Simulation summary

rev-vdW-DF2 run on clean Ni(111), ordered monolayer of the thiol C11H22S (R-SH → RS* + ½ H2, R = undec-10-enyl), 4.81 molecules/nm², 1 per cell (remark: this kind of calculation missed its lab check; such changes were mostly too negative) finished: WF shift vs. uncoated substrate = -1.76 eV
vdW-DF2 run on adsorbed N atom on the bare (100) surface of ZrN, 0.73/nm² coverage finished: shortest bond from adsorbate N to surface Zr = 2.03 Å
rev-vdW-DF2 with HSE06 band edges run on In3AlAs4 (indium aluminum arsenide) (No. 215), vanadium on the aluminum site, ordered alloy, elemental reference states for all atomic chemical potentials (remark: not checked against measurements) finished: ΔH_f (E_F = E_VBM + E_g/2) = 1.51 eV, stable charge state q at midgap E_F = 0.00 e
RPBE on r2SCAN geometries run on OH-terminated Si(111), one impact of a neutral 50 eV Ar atom, normal incidence aimed 1.68 Å from O and 1.72 Å from Si, the first 1.7 Å above the top and the second at the top, slab at 0 K, at F_max on the projectile (remark: not checked against measurements; one trajectory, not a mean) finished: potential energy change ΔE_pot from the resting slab and far-off projectile = 27.40 eV
a collision-limit estimate on ωB97M(2)//PBE0-D3(BJ) run on gas-phase reaction TiCpH3 → TiCpH2 + H (remark: not checked against measurements) finished: log10 of an upper bound on the high-pressure rate constant in s⁻¹ at 200 °C = -9.4, log10 of an upper bound on the high-pressure rate constant in s⁻¹ at 300 °C = -4.8, log10 of an upper bound on the high-pressure rate constant in s⁻¹ at 400 °C = -1.6
LAK on r2SCAN geometries run on amorphous In-Ga-Zn-O (In:Ga:Zn = 3:1:2), O atom (bonded to 3 In and 1 Ga; 3.00 Å from the defect) at an O vacancy with one H 2.8 Å away (charge -1; as H on metal; the missing O was bonded to 2 In, 1 Ga and 1 Zn; the metals nearest to the vacant site are In at 1.5 Å, In at 2.1 Å, Zn at 2.2 Å, Ga at 2.2 Å and Ga at 3.4 Å) (remark: such values missed their lab check; a learned potential made the glass; metals trap two of the electrons, and in HSE06 such forms are almost never as stable as charge +1; the sign means little, as η is near 1) finished: ¹⁷O quadrupole coupling constant (C_Q) = -1.11 MHz
r2SCAN+rVV10//rev-vdW-DF2 run on surface reaction AlI3_ad → AlI2_ad + I_ad on Al-terminated Al3Ti(110) in the presence of 8.6 coadsorbed Br per nm², 1.4 nm² of surface per periodic cell (remark: the same calculation in rev-vdW-DF2 missed its lab check on clean surfaces' barriers; the surface itself rearranges; the layer rearranges into a lower form than its reference; an adsorbed state may be short-lived; it may split as it lands; the layer has a lower arrangement that the search missed; counts from the reactant's rearranged layer; the top may be too high, as its layer is in a higher form than the reactant's; may include a further rebuilding of the surface) finished: activation energy from the adsorbed reactant = 1.52 eV
PBEsol on HSE06 geometries run on 2H-aluminum nitride, zirconium on the aluminum site neighboring calcium on the aluminum site, charge +1, spin 1/2, about C1 symmetry, nucleus: Al with 4 N at 1.85 to 1.90 Å, 1.9 Å from the atom with the most spin, the lower in isotropic coupling's size of 2 such (remark: the isotropic part lacks core polarization) finished: isotropic component of the aluminum-27 hyperfine interaction = -18.7 MHz, ²⁷Al anisotropic hyperfine constant b (A∥ = a + 2b) = 0.46 MHz
ωB97X-D3(BJ) run on gas-phase protolysis Ir(EtCp)(CO)2 + HCOOH → Ir(HCOO)(CO)2 + EtCpH, EtCpH: 1-ethylcyclopentadiene finished: d(Ir-C) for the reacting bond of reactant 1 = 2.23 Å, MBO(Ir–C) for the reacting bond in the first reactant = 1.79, atomic charge of Ir in the first reactant from Hirshfeld population analysis = 0.04 e, H–O bond length (reacting bond, second reactant) = 0.97 Å, second-reactant Mayer bond order for the H–O bond that undergoes reaction = 0.95
r2SCAN ΔSCF run on cubic BAs (F-43m), As on B's site next to interstitial H, charge -1, atom: B with 4 As at 2.05 to 2.07 Å, 5.4 Å from the defect (remark: such values missed their lab check, which had only other elements; one k-point can split like atoms by about 0.3 eV) finished: B 1s core-level binding energy shift from the defect-free crystal = -0.40 eV, initial-state component of the boron 1s XPS chemical shift, referenced to the defect-free host = -0.35 eV, ΔE_B(B 1s) due to final-state effects (vs. the pristine host) = -0.05 eV
RPBE//rev-vdW-DF2 run on reaction Mo(PhEt)2* → Mo(cyclo[C(CHCH3)CHCHCHCHCH])(PhEt)* + H* on Mo(110) precovered with 9.1 CO per nm², 1.75 nm² cell, PhEt: ethylbenzene (remark: any barrier to entering the layer is left out) finished: transition-state energy referenced to the vapour-phase reactant = 2.53 eV
r2SCAN on HSE06 geometries run on baddeleyite-type hafnium oxide, zirconium on the hafnium site neighboring magnesium on the hafnium site, charge -1, spin 1/2, about C1 symmetry, nucleus: Hf with 7 O at 2.04 to 2.23 Å, 2.23 Å from the atom with the most spin (remark: this charge is never the stable one) finished: integrated spin magnetization in the atom's Voronoi volume = -0.012 electrons
HSE06 run on beta-silicon nitride (No. 176), magnesium on the silicon site neighboring aluminum on the silicon site, energetically preferred configuration in each charge state (remark: not checked against measurements) finished: lowest principal value of the force dipole tensor at defect charge q = -1, Fermi level at the top of the valence band (positive when it dilates the crystal) = 9.0 eV, P_2 (principal elastic dipole components ordered P_1 ≤ P_2 ≤ P_3, positive = expansive), q = -1, E_F = E_VBM = 17.0 eV, elastic dipole tensor, max. principal value (q = -1, E_F at VBM, > 0 for expansion) = 26.1 eV
r²SCAN run on an O vacancy with added H near the interface of monoclinic HfO2(001) on amorphous SiO2, 1.5 Å into the monoclinic HfO2 from interface 1 (remark: one site in one model; the defect moves or rebonds away from this site; the passivant doesn't stay bonded at the defect; its depth differs with its charge; not checked against measurements) finished: passivation reaction energy (negative if exothermic) exchanging atoms with H2 molecules (Fermi level at mid-gap of monoclinic HfO2) = 0.35 eV
PBE0-D3(BJ)//ωB97X-D3(BJ) run on the gas-phase dissociative electron attachment e⁻ + NbCl5(thf) → NbCl4(thf) + Cl⁻, thf: tetrahydrofuran (remark: not checked against measurements) finished: thermochemical threshold E_th(0 K) = -0.64 eV
harmonic transition-state theory on r2SCAN+rVV10//rev-vdW-DF2 run on surface reaction Ta(CH3OH)(CH3O)(NH2)* → Ta(CH3O)(NH2)* + CH3OH* on the N termination of ε-phase TaN(10-11) (remark: the same calculation in rev-vdW-DF2 missed its lab check on barriers) finished: log10(k_f/s⁻¹) at 200 °C = 6.4, log10(k_f/s⁻¹) at 300 °C = 7.8, log10(k_f/s⁻¹) at 400 °C = 8.8, log10 k_b (s⁻¹ per site, unit coverages) at 300 °C = 3.8
PBEsol ΔSCF on r2SCAN+rVV10 geometries run on clean TiN(100), Si atom (in SiH3; bonded to 3 H, and to N of the surface) of the adsorbed product of the step Si2H6 → SiH3* + SiH3*, adsorption density 0.86 nm⁻² (remark: not checked against measurements; the product may have lower forms) finished: work-function-corrected Si 2p3/2 BE shift (adsorbate-free surface Φ added) relative to Si bonded to 3 H and Si in gas-phase Si2H6 = -2.09 eV
r2SCAN+rVV10 run on previously adsorbate-free (110) face of rutile-structure SnO2 in which 2 bromine atoms take the place of each of 4.7 oxygen atoms per nm², simulation cell with a 1.29 nm² cross-section parallel to the surface (remark: sensitive to the slab's thickness) finished: number of cleaved back bonds in the supercell = 0
r²SCAN run on IrO2 (P42/mnm), He migration by the interstitial mechanism, at the highest saddle for diffusion along [001], He next to 4 O and 4 Ir finished: net Bader charge of helium = -0.05 e, helium atomic volume V from Bader partitioning = 4.2 Å^3
ωB97M-V/SMD//B3LYP-D4 run on intermediate in the aqueous cleavage of the Zn-O bond of Zn(OH)(H2O)2-OIn(OH)2(H2O) (a cluster model of an oxide of In, Ga, Zn or Sn, such as IGZO or ITO) by HF with H3O⁺, 3 further explicit waters, etchant at 1 mol/L, its parts already together, a path on which the metal first binds the new group; at this point: with the bond whole and a new group other than water on the metal finished: Wiberg bond order between the central Zn and the leaving O = 0.14, Wiberg index of the Zn–F bond just formed = 0.12
DD-RSH-CAM run on rhombohedral perovskite lanthanum aluminate, gadolinium on the aluminum site finished: E_ZPL (electron capture, initial charge +1) = 5.22 eV, lattice relaxation energy for electron capture by the +1 charge state = 1.56 eV, average phonon energy for electron capture in charge state +1 = 64 meV, lower bound on the Huang–Rhys factor S for electron capture in charge state +1 = 24.4, classical barrier for electron capture by multiphonon emission at a center of charge +1 = 2.15 eV, luminescence band maximum for radiative capture of an electron by the defect with charge +1 = 3.66 eV
HSE06 run on C substituting for Si close to the interface between SiO2 and 4H-SiC(11-20), site with 1 C and 3 O neighbors in amorphous SiO2, 2.0 Å away from interface 2 (remark: one site in one model; its depth differs with its charge) finished: net spin polarization N↑ − N↓ in charge state +2 = 0.00 Bohr magnetons, shortest interatomic distance from the C atom to a bonded neighbour, O, charge state +2 = 1.291 Å, net atomic charge on the C atom from IAO population analysis, charge state +2 = 0.64 e
HISS run on V_O + F near the Al2O3/GaN(0001) interface, 1.1 Å deep in a-Al2O3 on Ga-face GaN (0001), interface 1 (remark: one site in one model; includes a wider rearrangement of the stack; a lower structure may be missing; not checked against measurements) finished: binding energy relative to an isolated F atom (positive if bound) with the Fermi level at the valence band maximum of GaN = 3.61 eV, F binding energy E_b (free-atom reference, positive if bound, E_F at GaN midgap) = 5.63 eV
HSE06 run on V_O defect in the interface region of a-ZrO2 on a-Al2O3, within non-crystalline Al2O3, 1.9 Å from interface no. 1 (remark: one site in one model; a metastable level; includes a wider rearrangement of the stack; this method missed its lab check) finished: thermodynamic transition level ε(+1/0) relative to the valence band maximum of amorphous ZrO2 = 2.98 eV